- Ag2BeSiO4 (Pca21): r2SCAN with spin–orbit coupling valence spin splitting 0.00 meV, conduction spin splitting 0.00 meV
- Ca₂Ni₂Sn (Immm, No. 71): DFT (r2SCAN) resistivity times mean free path along worst axis 34.5 ×10⁻¹⁶ Ω m²
- C₂₀H₂₀F₆PS₁₂ (P1, No. 1): r2SCAN+rVV10 electrons per atom (filled shells, S 3p) 3.7, band centre from the Fermi level (filled shells, S 3p) -5.02 eV, electrons per atom (filled shells, F 2p) 5.4, band centre from the Fermi level (filled shells, F 2p) -6.70 eV
- CaBi2Ta2O9 (C2/m): hybrid DFT (HSE06) calculated least direct gap 4.15 eV, calculated band gap with spin-orbit coupling 3.55 eV, calculated least direct gap with spin-orbit coupling 4.16 eV